Formula & Symmetry & Functional & Result \\
\hline
Ca$_3$Ni$_2$Ge$_3$ & Cmcm, No. 63 & r2SCAN & volume 20 Å^3/atom \\
CaIn$_2$Sn & I4/mmm, No. 139 & r2SCAN & mass per unit volume 6.14 g/cm³; formation energy with respect to competing phases 78 meV atom⁻¹; cohesion energy 2.90 eV/atom; Fermi-level density of states 0.42 per eV per atom \\